DFT results

solid C3H9B3Cl3N3 (SMILES CN1B(Cl)N(C)B(Cl)N(C)B1Cl), molecular crystal, space group P-1, 4 formula units per primitive cell / PBE0-D4//rev-vdW-DF2 (remark: the same calculation in rev-vdW-DF2 missed its lab check on differences between like compounds; melting and decomposition are ignored) / log10 of the vapor pressure in Pa (25 °C) 0.9 / log10 of the vapor pressure in Pa (50 °C) 2.1 / log10 of the vapor pressure in Pa (100 °C) 3.8 / log10 of the vapor pressure in Pa (150 °C) 5.2 / sublimation temperature at a vapor pressure of 1 Torr 325 K
Mo atom inserted into amorphous Ga2O3, q = +4, E_F = E_g/2 above the VBM, average of the lowest-energy sites of all cells / DFT (r2SCAN) (remark: not checked against measurements; a learned potential made the glass) / solution energy (against bulk Mo) -2.10 eV / solution energy (against a free Mo atom) -7.71 eV
a free-standing (011) film of 8 cation layers cut from polar orthorhombic (Pca21) Hf0.5Zr0.5O2, polar axis c, Hf and Zr in alternate planes, with 1 × (Cl⁻ added on the positive face and H⁺ added on the negative face) per 37 Å² cell / LDA on r2SCAN+rVV10 geometries (remark: not checked against measurements; rough, as the bare film leaves this phase) / energy change from the bare film (per pair of charges put on the faces, taking up HCl, negative if favorable) -1.643 eV
amorphous Al2O3 on an amorphous InGaZn4O7 substrate, Al atom (bonded to 4 O at 1.73 to 1.81 Å; 3.1 Å from the defect's centre; 0.9 Å into the amorphous InGaZn4O7 from the interface) at an O vacancy with added 2 H (charge +4; 1.6 Å into the amorphous Al2O3 from the interface) in a stack / hybrid DFT (HSE06) (remark: one small model of the interface; includes a wider rearrangement of the stack; atoms move off their sites; the passivant doesn't stay bonded at the defect) / intrinsic-atomic-orbital (IAO) charge of Al (ground state) 1.27 e